First-principles data

alpha-tungsten monoboride [I4₁/amd, #141] | rev-vdW-DF2 | unit-cell parameter a 3.135 Å | c lattice constant 16.932 Å; vs observed: a = 3.1, c = 17 Å (tetragonal)